According to PBEsol on HSE06 geometries, a Ga–Nb defect pair (Ga_{Zr}–Nb_{Zr}) in baddeleyite (zirconium dioxide) (charge -1, spin 1/2, about C1 symmetry, nucleus: Zr with 7 O at 2.06 to 2.27 Å, 3.43 Å from the atom with the most spin) (remark: hardly checked against measurements for such a metal; the isotropic part is numerically unsure by about 3 MHz; the isotropic part lacks core polarization) has an isotropic component of the ⁹¹Zr hyperfine tensor of -12.5 MHz.